formula	space group	functional	unscreened Drude plasma energy [eV]	lowest principal unscreened plasma frequency [eV]	lowest plasmon energy [eV]	absorptance averaged over the solar spectrum in the opaque limit [%]	T_vis of a 10 nm film [%]	bandwidth of hyperbolic dispersion [eV]
PdZr₂Sb	P2₁/m	DFT-r2SCAN	2.83	2.22	15.54	49	30	0.00